At the DD-RSH-CAM level, Al2SeSCl2 (Pm) shows a calculated VBM–CBM gap of 5.75 eV. At the HSE06 level, a film with its surfaces parallel to the (10-10) planes of Ni6Zn2Ge (thickness ≈ 12 Å, indices referred to the ordered cell, Au substituted for the outermost Ni) shows a calculated VBM–CBM gap of 0.00 eV. At the PBEsol+DMFT level, Ru2Co3Ni (P3m1) shows a calculated VBM–CBM gap of 0.00 eV. At the mTASK level, Ba2SH2 (P-3m1) shows a calculated VBM–CBM gap of 5.13 eV. According to HSE06, Na2TeF6 (P312) has a calculated VBM–CBM gap of 4.97 eV. At the LDA level, the (101) face of Sc2TiZn3 (P4/mmm) (thickness t = 12.3 Å) shows a calculated VBM–CBM gap of 0.00 eV. According to LDA+U+SOC, KRbU2O6 (Fm-3m) has a calculated VBM–CBM gap of 2.17 eV. According to DD-RSH-CAM, InAl4N4As (I-4) has a calculated VBM–CBM gap of 2.73 eV. At the PBEsol level, the (10-10) face of RhAl2 (P-62m) (thickness t = 6.1 Å) shows a calculated VBM–CBM gap of 0.00 eV. According to PBEsol, a (100) film of Ru5Rh (about 12 Å thick ({10-11} on the underlying hexagonal axes)) has a calculated VBM–CBM gap of 0.00 eV. At the r2SCAN level, the (10-10) face of Pd2Bi (P-62m) (thickness t = 20.0 Å) shows a calculated VBM–CBM gap of 0.00 eV. In the lab, bulk Pd2Bi (phase not stated) shows a band gap of 0 eV (a metal, no gap). According to r2SCAN, La3RuIn (P6_3/mmc) has a calculated VBM–CBM gap of 0.00 eV. According to HSE06, the (100) face of Y4CS3 (I4/mmm) (thickness t = 13.4 Å) has a calculated VBM–CBM gap of 0.00 eV. At the N12 level, a (100) film of Ag3Sn (about 9 Å thick ({11-20} on the underlying hexagonal axes)) shows a calculated VBM–CBM gap of 0.00 eV. According to r2SCAN, the (10-10) face of Mg4Rh2Ag3 (P-3m1) (thickness t = 7.7 Å) has a calculated VBM–CBM gap of 0.00 eV. At the HSE06 level, MgCd3S2Te2 (Cm) shows a calculated VBM–CBM gap of 1.73 eV. At the HISS level, the (001) face of Y3Pt (Pnma) (thickness t = 12.9 Å) shows a calculated VBM–CBM gap of 0.00 eV. According to r2SCAN, the (010) face of MgHgZnTe3 (Cm) (thickness t = 4.5 Å) has a calculated VBM–CBM gap of 2.38 eV. According to HSE06, Cs2SnCl2At2 (I4/mmm) has a calculated VBM–CBM gap of 2.12 eV. At the HISS level, the (100) face of Zr2Sn (Pnma) (thickness t = 8.9 Å) shows a calculated VBM–CBM gap of 0.00 eV. According to LDA (VWN), IrSbTe (P2_13) has a calculated VBM–CBM gap of 0.65 eV. According to HSE06, CaPt4Ge2 (P4_2/mnm) has a calculated VBM–CBM gap of 0.00 eV. According to PBEsol, FrAgF5 (C2/m) has a calculated VBM–CBM gap of 0.00 eV. According to r2SCAN, Ru2IrNiAl4 (Pmm2) has a calculated VBM–CBM gap of 0.00 eV.